First-principles data

monoclinic AlSc4InN6 (C2/m) by MACE-MPA-0+D3(BJ) (machine-learned potential) → energy of formation -1.6 eV/atom
corundum-type In2O3 by r2SCAN+D4 (remark: doubtful: it includes the strain energy of another functional's geometry) → energy of formation -1.9 eV/atom; vs expt.: formation enthalpy -925.92 kJ/mol, or -1.9193 eV/atom (α, 298 K)
rhombohedral RuIr3O8 (R-3) by DFT-r2SCAN → energy of formation -0.9 eV/atom
tetragonal ScPS4 (I-4) by DFT-PBEsol → energy of formation -0.8 eV/atom
rhombohedral PbCdS2 (R3m) by DFT-PBE → energy of formation -0.5 eV/atom
tetragonal Tl2Cd2CuO6 (I4/mmm) by SevenNet-l3i5 (machine-learned potential) → energy of formation -0.6 eV/atom
orthorhombic Fe3Co5 (Pmm2) by DFT-PBEsol (remark: doubtful: it includes the strain energy of another functional's geometry) → energy of formation 0.0 eV/atom
chalcopyrite MgSnAs2 (I-42d) by DFT-PBE → energy of formation -0.3 eV/atom
trigonal Sn3N4 (P31c) by PET-OMat-S (machine-learned potential) → energy of formation 0.3 eV/atom
monoclinic AsSbSeTe2 (Cm) by rev-vdW-DF2 → energy of formation -0.1 eV/atom
trigonal ZrTa5C6 (P-3m1) by DFT-PBE (remark: doubtful: it includes the strain energy of another functional's geometry) → energy of formation -0.7 eV/atom
monoclinic ZrTi2VO8 (Cm) by DFT-PBE (remark: doubtful: it includes the strain energy of another functional's geometry) → energy of formation -2.9 eV/atom